We ran r²SCAN+rVV10 on InZnPTe (R3m, #160) and found that its calculated band gap is 0.94 eV.

We ran r²SCAN+rVV10 on the Sc3Ge7(151) surface (Cmmm, #65) and found that its surface energy is 1.08 J/m².

We ran r²SCAN on BiNbO4 (P-1) and found that its density is 7.36 g/cm³, its energy above competing phases is 8 meV/atom and its cohesive energy is 5.64 eV/atom. Experiment gives BiNbO4 (phase not stated) a density of 7.297 g/cm³ (from XRD lattice parameters).

When Ag8Hg16PdIn7Se32 (P1) is calculated with r²SCAN+rVV10, the formation energy is -0.31 eV per atom.

When the Th5Y(131) surface (Cmmm, #65) is calculated with RPBE (remark: on (131), next to Th and Y), the barrier to splitting adsorbed CO2 in RPBE is 0.05 eV and the energy of CO2's fragments side by side in RPBE is -3.48 eV.

When Pd3FeLi2 (Cmmm, #65) is calculated with r²SCAN, the formation energy is -0.33 eV per atom.

When Ga3PtSr2 (P-6m2, #187) is calculated with r²SCAN, the bulk modulus is 56 GPa.

When the Zr7Hf(11-20) surface (P-6m2, #187) (slab: large) is calculated with BEEF-vdW, on RPBE's structures, the adsorption energy of CO by BEEF-vdW is -3.14 eV.

We ran r²SCAN+U+rVV10 on the (110) surface of NiV2O6 (P42/mnm) (remark: perhaps lowered by a distortion) and found that its surface energy is 0.82 J/m².

When Al2Rh2La (P4/nmm, #129) is calculated with r²SCAN, the shear modulus is 35 GPa and the Young's modulus is 95 GPa.

We ran r²SCAN on the zircon thorium germanate(100) surface and found that its semilocal electron affinity is 2.85 eV and its semilocal ionisation energy is 7.57 eV.

We ran DD-RSH-CAM with spin-orbit coupling on Ga2Ca3P4 (C2/c, #15) and found that its calculated excess of the least direct gap over the band gap by DD-RSH-CAM is 0.09 eV.

We ran r²SCAN+rVV10 on MnZn3Hg8Te12 (P1, #1) and found that its volume is 32.6 Å³ per atom.

When the (310) surface of Pd5Se2 (C2/c) is calculated with r²SCAN, the work function is 5.06 eV.

When ruthenium trioxide (RuO3) (P6_322, #182) is calculated with r²SCAN, harmonic, the lowest optical phonon at Γ (negative if imaginary) by r2SCAN is 194 cm⁻¹, the highest phonon at Γ without the LO shift by r2SCAN is 798 cm⁻¹, the lowest phonon among the waves that double the cell (negative if imaginary) by r2SCAN is 92 cm⁻¹, the top of the phonon spectrum by r2SCAN is 798 cm⁻¹, the mean phonon frequency by r2SCAN is 408 cm⁻¹ and the ratio of the lowest phonon gap's upper edge to its lower (1 if there is no gap) by r2SCAN is 1.08.

When the Ga2NiY(010) surface (Cmcm, #63) is calculated with r²SCAN, the adsorption energy of H by r2SCAN is -0.54 eV, the adsorption energy of N by r2SCAN is -1.03 eV and the adsorption energy of H less that of N by r2SCAN is 0.49 eV.